Simulation summary

Within DFT (r2SCAN), Sr2TbCu2GaO7 (space group Ima2) is found to have an rms atomic displacement of strontium per Cartesian direction at 0 K of 0.041 angstrom, an rms atomic displacement of terbium per Cartesian direction at 0 K of 0.031 angstrom, an rms atomic displacement of copper per Cartesian direction at 0 K of 0.039 angstrom, an rms atomic displacement of gallium per Cartesian direction at 0 K of 0.038 angstrom and an rms atomic displacement of oxygen per Cartesian direction at 0 K of 0.059 angstrom.
Within DFT (r2SCAN), Sr3CoN3 (space group P63/m) is found to have an rms atomic displacement of strontium per Cartesian direction at 0 K of 0.041 angstrom, an rms atomic displacement of cobalt per Cartesian direction at 0 K of 0.041 angstrom and an rms atomic displacement of nitrogen per Cartesian direction at 0 K of 0.061 angstrom.